{"compound": "HfAuF6", "space_group": "R-3", "method": "r2SCAN", "remark": "doubtful: a missing or small moment may come from starting with too little spin, or none", "density of states within about 0.2 eV of the Fermi level [states/eV per atom]": 0.995}
{"compound": "Pb2HgS3", "space_group": "I4/mmm", "method": "EV93", "density of states within about 0.2 eV of the Fermi level [states/eV per atom]": 0.050}
{"compound": "Ta7Cr", "space_group": "I4/mmm", "method": "HSE12s", "density of states within about 0.2 eV of the Fermi level [states/eV per atom]": 1.070}
{"compound": "Ca2FeN2", "space_group": "C2/m", "method": "r2SCAN", "remark": "not the ground state; doubtful: the average over energy may be far from the value at the Fermi level itself, and can even change the other way", "density of states within about 0.2 eV of the Fermi level [states/eV per atom]": 0.202}
{"compound": "Cu2ZnPbS2Se2", "space_group": "Fmm2", "method": "r²SCAN+SOC", "density of states within about 0.2 eV of the Fermi level [states/eV per atom]": 0.265}
{"compound": "YFe2Ge2", "space_group": "I4/mmm", "method": "r2SCAN", "remark": "doubtful: it relaxed to a cell whose proportions differ from the given one's by over 8%", "density of states within about 0.2 eV of the Fermi level [states/eV per atom]": 0.349, "spin polarisation near the Fermi level [%]": -15.03, "largest spin moment on one atom [μB]": 2.741}
{"compound": "Ir3Si", "space_group": "I4/mcm", "system": "-1% biaxial strain in the (110) plane", "method": "PBEsol", "remark": "doubtful: the average over energy may be far from the value at the Fermi level itself, and can even change the other way", "density of states within about 0.2 eV of the Fermi level [states/eV per atom]": 0.558}
{"compound": "In3Se4", "space_group": "R-3m", "system": "at 3 GPa", "method": "HSE06+D3(BJ)", "density of states within about 0.2 eV of the Fermi level [states/eV per atom]": 0.145}
{"compound": "YZn2Ga", "space_group": "Cmcm", "method": "mBEEF", "density of states within about 0.2 eV of the Fermi level [states/eV per atom]": 0.283}
{"compound": "Y3IrAl3SnGe", "space_group": "P-6", "system": "+1.5% uniaxial strain along [11-20]", "method": "HSE06", "density of states within about 0.2 eV of the Fermi level [states/eV per atom]": 0.208, "energy relative to the unstrained cell [meV/atom]": 1.816, "uniaxial stress, positive in tension [GPa]": 1.880}
{"compound": "NiAu3In", "space_group": "I4mm", "method": "TASK", "density of states within about 0.2 eV of the Fermi level [states/eV per atom]": 0.487}
{"compound": "La3HgO", "space_group": "Pm-3m", "method": "MVS", "density of states within about 0.2 eV of the Fermi level [states/eV per atom]": 0.682}
{"compound": "Sc4P3S", "space_group": "Cmmm", "system": "-0.8% biaxial strain in the (100) plane", "method": "LDA", "density of states within about 0.2 eV of the Fermi level [states/eV per atom]": 0.208, "energy relative to the unstrained cell [meV/atom]": 1.609, "mean in-plane stress, positive in tension [GPa]": -1.919}
{"compound": "Ir3Zn2", "space_group": "R-3m", "system": "on the lattice of Ir3Cu2", "method": "r2SCAN", "density of states within about 0.2 eV of the Fermi level [states/eV per atom]": 0.561}
{"compound": "Ti5Al2C3", "space_group": "R-3m", "system": "-1% uniaxial strain along [11-20]", "method": "PBEsol", "density of states within about 0.2 eV of the Fermi level [states/eV per atom]": 0.334, "energy relative to the unstrained cell [meV/atom]": 1.309, "uniaxial stress, positive in tension [GPa]": -3.285}
{"compound": "Ti2ScN", "space_group": "R-3m", "system": "on the lattice of Ti2GaN", "method": "PBEsol", "density of states within about 0.2 eV of the Fermi level [states/eV per atom]": 0.927, "mean Fermi velocity [10⁵ m/s]": 2.450, "shear modulus (Hill average) [GPa]": 72.98, "Young's modulus (Hill average) [GPa]": 193.2, "elastic constant C11 [GPa]": 350.9, "elastic constant C12 [GPa]": 106.2}
{"compound": "rock-salt GaTe", "space_group": "Fm-3m", "system": "at 2 GPa", "method": "HSE06", "density of states within about 0.2 eV of the Fermi level [states/eV per atom]": 0.369, "mean Fermi velocity [10⁵ m/s]": 12.18}
{"compound": "CeAg3As2", "space_group": "P-3m1", "system": "on the lattice of CeAg3Sb2", "method": "PBEsol", "density of states within about 0.2 eV of the Fermi level [states/eV per atom]": 1.561, "spin polarisation near the Fermi level [%]": 92.07, "largest spin moment on one atom [μB]": 0.886}
{"compound": "InBi", "space_group": "P4/nmm", "system": "+4.5% biaxial strain in the (100) plane", "method": "PBEsol", "remark": "doubtful", "density of states within about 0.2 eV of the Fermi level [states/eV per atom]": 0.314, "mean Fermi velocity [10⁵ m/s]": 6.257, "energy relative to the unstrained cell [meV/atom]": 17.86}
{"compound": "CaCuOTe", "space_group": "P4/nmm", "method": "MS-B86bl", "remark": "doubtful", "density of states within about 0.2 eV of the Fermi level [states/eV per atom]": 0.768}
{"compound": "Pt5AgSi", "space_group": "P4/mmm", "method": "SG4", "density of states within about 0.2 eV of the Fermi level [states/eV per atom]": 0.762, "shear modulus (Hill average) [GPa]": 72.47, "Young's modulus (Hill average) [GPa]": 197.2, "elastic constant C11 [GPa]": 306.6, "elastic constant C12 [GPa]": 223.0, "elastic constant C13 [GPa]": 188.1}
{"compound": "VCu", "space_group": "P4/mmm", "system": "on the lattice of VRh", "method": "LDA", "density of states within about 0.2 eV of the Fermi level [states/eV per atom]": 1.429, "mean Fermi velocity [10⁵ m/s]": 2.842}
{"compound": "MoZrVS6", "space_group": "P3m1", "method": "r²SCAN+rVV10", "density of states within about 0.2 eV of the Fermi level [states/eV per atom]": 0.311, "spin polarisation near the Fermi level [%]": 50.87, "largest spin moment on one atom [μB]": 1.278}
{"compound": "K2TaAlO6", "space_group": "Fm-3m", "method": "HISS", "density of states within about 0.2 eV of the Fermi level [states/eV per atom]": 0.436}